When Tm₂OS₂ in No. 14 is calculated with DFT-r2SCAN, the rms displacement at 298 K (S, a) is 0.082 Å, the rms displacement at 298 K (S, b) is 0.079 Å and the rms displacement at 298 K (S, c) is 0.083 Å.
We ran DFT-r2SCAN on Ca2BN2F in Pnma and found that its rms displacement at 298 K (N, a) is 0.097 Å, its rms displacement at 298 K (N, b) is 0.103 Å, its rms displacement at 298 K (N, c) is 0.092 Å, its rms displacement at 298 K (F, a) is 0.098 Å, its rms displacement at 298 K (F, b) is 0.100 Å and its rms displacement at 298 K (F, c) is 0.106 Å.
When CH₃KN₂O in No. 61 is calculated with r2SCAN+rVV10, the rms displacement at 298 K (O, a) is 0.122 Å, the rms displacement at 298 K (O, b) is 0.172 Å, the rms displacement at 298 K (O, c) is 0.135 Å, the rms displacement at 298 K (N, a) is 0.145 Å, the rms displacement at 298 K (N, b) is 0.155 Å and the rms displacement at 298 K (N, c) is 0.136 Å.
We ran DFT-r2SCAN on BiIn2IrO8 in Cmmm and found that its rms displacement at 298 K (Ir, a) is 0.054 Å, its rms displacement at 298 K (Ir, b) is 0.054 Å, its rms displacement at 298 K (Ir, c) is 0.046 Å, its rms displacement at 298 K (O, a) is 0.085 Å, its rms displacement at 298 K (O, b) is 0.100 Å and its rms displacement at 298 K (O, c) is 0.068 Å.
When Ca₃(BO₃)As in No. 194 is calculated with DFT-r2SCAN, the rms displacement at 298 K (O, c) is 0.107 Å and the rms displacement at 298 K (O, perpendicular to c) is 0.085 Å.
When U₂(C₂O₄)F₆·2H₂O in No. 15 is calculated with r2SCAN+U, the rms displacement at 298 K (F, a) is 0.112 Å, the rms displacement at 298 K (F, b) is 0.117 Å and the rms displacement at 298 K (F, c) is 0.105 Å.
When CaAg₂MgF₆ in No. 14 is calculated with DFT-r2SCAN, the rms displacement at 298 K (Ag, a) is 0.126 Å, the rms displacement at 298 K (Ag, b) is 0.130 Å, the rms displacement at 298 K (Ag, c) is 0.134 Å, the rms displacement at 298 K (Ca, a) is 0.097 Å, the rms displacement at 298 K (Ca, b) is 0.094 Å and the rms displacement at 298 K (Ca, c) is 0.099 Å.
We ran r2SCAN+U on orthorhombic trinickel bis(arsenate) and found that its rms displacement at 298 K (O, a) is 0.074 Å, its rms displacement at 298 K (O, b) is 0.076 Å and its rms displacement at 298 K (O, c) is 0.075 Å.
When Ti₂Bi in No. 139 is calculated with DFT-r2SCAN, the rms displacement at 298 K (Ti, c) is 0.084 Å, the rms displacement at 298 K (Ti, perpendicular to c) is 0.090 Å, the rms displacement at 298 K (Bi, c) is 0.075 Å and the rms displacement at 298 K (Bi, perpendicular to c) is 0.085 Å.
When MnHfSe4 in P2/m is calculated with r2SCAN+rVV10, the rms displacement at 298 K (Mn, a) is 0.087 Å, the rms displacement at 298 K (Mn, b) is 0.086 Å, the rms displacement at 298 K (Mn, c) is 0.103 Å, the rms displacement at 298 K (Hf, a) is 0.107 Å, the rms displacement at 298 K (Hf, b) is 0.088 Å and the rms displacement at 298 K (Hf, c) is 0.120 Å.
When Ca₂HfSnN₄ in No. 10 is calculated with DFT-r2SCAN, the rms displacement at 298 K (Ca, a) is 0.067 Å, the rms displacement at 298 K (Ca, b) is 0.066 Å, the rms displacement at 298 K (Ca, c) is 0.068 Å, the rms displacement at 298 K (Hf, a) is 0.063 Å, the rms displacement at 298 K (Hf, b) is 0.063 Å and the rms displacement at 298 K (Hf, c) is 0.061 Å.
When NiCrF₆ in No. 148 is calculated with r2SCAN+U, the rms displacement at 298 K (Ni, c) is 0.079 Å, the rms displacement at 298 K (Ni, perpendicular to c) is 0.081 Å, the rms displacement at 298 K (Cr, c) is 0.071 Å, the rms displacement at 298 K (Cr, perpendicular to c) is 0.075 Å, the rms displacement at 298 K (F, c) is 0.107 Å and the rms displacement at 298 K (F, perpendicular to c) is 0.103 Å.